Calculated properties

| Formula | Space group | Case | Theory | Remark | Result | experimental value |
|---|---|---|---|---|---|---|
| NbSnS4 | P2/m | lattice fixed to that of VSnS4 | PBE+D3(BJ) | - | mean nearest-neighbour distance 2.473 angstrom; Nb-site bond length averaged over the 6 nearest neighbours 2.462 angstrom | - |
| Si3CGe2 | P3m1 | +1% (0001) biaxial strain | MACE-MPA-0 (machine-learned potential) | - | volume per atom 18.0 Å^3/atom | - |
| ordered Si0.25Ge0.75O2 | Immm | -1% (001) biaxial strain | GLLB-SC | doubtful | harmonic mean of the directional hole effective masses 1.532 m_0 | - |
| MgCd2ZnTe4 | Cm | +3% shear, axes [100] and [010] | HSE06@PBE | - | theoretical VBM–CBM gap 1.81 eV | - |
| TiWO5 | Cc | +2.4% biaxial strain in the (100) plane, other dimensions held | PBE | - | mean nearest-neighbour distance 1.817 angstrom; shortest bond length from W to its first coordination sphere 1.775 angstrom; largest W–ligand distance in the first coordination shell 2.235 angstrom | - |
| RhAuPb4 | I422 | +1% (001) biaxial strain | PET-OMat-S (machine-learned potential) | - | elastic strain energy 1.264 meV atom⁻¹; average in-plane normal stress (+ tensile, − compressive) 0.804 GPa | - |
| ordered Zr0.5Ti0.5As | P3m1 | P3m1-type order, 23% pairs of dissimilar atoms | PBEsol | - | electronic DOS in a window of about ±0.4 eV centered on the Fermi energy 0.429 states/eV per atom; configurational energy relative to the ordered P-6m2 structure containing 27% unlike pairs 2.158 meV atom⁻¹ | - |
| ordered ZnSe0.5Te0.5 | P3m1 | - | LDA | without LO-TO splitting | top zone-centre optical mode 223 cm⁻¹ | - |
| TiMo2B6 | R-3m | - | SevenNet-l3i5 (machine-learned potential) | - | wavenumber of the lowest-lying optical phonon at the Brillouin zone centre (negative if imaginary) 83.76 cm⁻¹ | - |
| TlI | - | sheet, +3% biaxial strain in its plane | rev-vdW-DF2 | - | wavenumber of the lowest-lying optical phonon at the Brillouin zone centre (negative if imaginary) 14.57 cm⁻¹ | - |
| Mg4Se3Te | Cm | - | PBEsol | - | unit-cell parameter a 14.21 angstrom; lattice parameter b 4.289 angstrom; lattice constant c 7.416 angstrom; density 3.448 g/cm³; mean nearest-neighbour distance 2.592 angstrom; interaxial angle β in the conventional cell 100.2 ° | - |
| SnSi2 | C2/m | - | MACE-MPA-0 (machine-learned potential) | - | volume per atom 24.6 Å^3/atom | - |
| ordered Mg0.5Zn0.5O | P3m1 | +3% biaxial strain in (11-20), no Poisson relaxation | MACE-MPA-0 (machine-learned potential) | without LO-TO splitting | top zone-centre optical mode 468 cm⁻¹ | - |
| Sr2PbHfO6 | Fm-3m | - | MACE-MPA-0 (machine-learned potential) | without LO-TO splitting | top zone-centre optical mode 775 cm⁻¹ | - |
| L12 CuNi3 | - | at 8 GPa | PBE | - | mean Fermi speed 2.710 10⁵ m/s; largest local spin magnetic moment μ_spin 0.509 μB | - |
| magnesium silicon nitride (MgSiN2) | R3m | - | HSE06@PBE | - | theoretical VBM–CBM gap 2.85 eV | MgSiN2 (Pna21): band gap = 5.6 eV (X-ray emission and absorption) |
| 1T-SnSSe | - | +1% (0001) biaxial strain | PBE+D3(BJ)+SOC | - | theoretical minimum direct energy gap 0.948 eV | - |
| Pb3Si5C4 | P3m1 | - | PET-OMat-S (machine-learned potential) | - | wavenumber of the lowest-lying optical phonon at the Brillouin zone centre (negative if imaginary) 18.50 cm⁻¹ | - |
| Co5MnO12 | C2/m | - | PBE+D3(BJ) | - | volume per atom 10.2 Å^3/atom | - |
| ordered Sc0.25In0.75N | Pm-3m | +2.4% uniaxial strain parallel to [111] | SCAN | - | theoretical minimum direct energy gap 0.613 eV | - |
| In5AlSb4As2 | Cm | - | PBEsol | - | volume per atom 31.4 Å^3/atom | - |
| RbSnBr2I | P4/mmm | - | PBE+D3(BJ) | - | arithmetic mean of the Voigt and Reuss shear moduli 8.80 GPa; Young's modulus (Voigt–Reuss–Hill average) 23.02 GPa; C11 49.75 GPa; C12 6.96 GPa; C13 5.06 GPa | - |
| TaNb2CN2 | Immm | +1% uniaxial strain parallel to [010] | PBE | - | electronic DOS in a window of about ±0.2 eV centered on the Fermi energy 0.432 states/eV per atom | - |
| YIn2N3 | P-3m1 | - | LDA (VWN)+SOC | - | conduction-band effective mass 0.12 m_0 | - |